Within GGA-PBE, ordered Sn<sub>0.5</sub>Ge<sub>0.5</sub>C<sub>7</sub> (P-4m2, No. 115) (8 GPa) is found to have a change in volume of -2.593 %.
Within GGA-PBEsol, PdNi2 (C2/c) is found to have a density of states within about 0.2 eV of the Fermi level of 1.620 states/eV per atom, a spin polarisation near the Fermi level of -79.33 % and a largest spin moment on one atom of 0.724 μB.
HfMoN2 (P-6m2) was studied in r²SCAN, where its density of states within about 0.2 eV of the Fermi level equals 0.228 states/eV per atom and its mean Fermi velocity equals 2.330 10⁵ m/s.
NaLiTaNbO<sub>6</sub> (R3, No. 146) (+2% (10-10) biaxial strain) was studied in GGA-PBE, where its lattice constant c equals 14.21 Å, its density equals 5.520 g/cm³, its mean distance to the nearest neighbour equals 1.973 Å, its shortest distance from Ta to its first shell of neighbours equals 1.895 Å, its longest distance from Ta to its first shell of neighbours equals 2.183 Å and its strain normal to the (10-10) plane equals -1.064 %.